DFT results

## LaF₂I [R-3m]
DD-RSH-CAM results
computed E_g: 6.11 eV